Te(iPr)2 adsorbed on bare Cu(111), molecularly adsorbed at 0.67 per nm² by r2SCAN+rVV10 -> shortest bond from adsorbate Te to surface Cu 2.55 Å, largest change in Te-C bond length on adsorption 0.059 Å, largest change in C-C bond length on adsorption -0.011 Å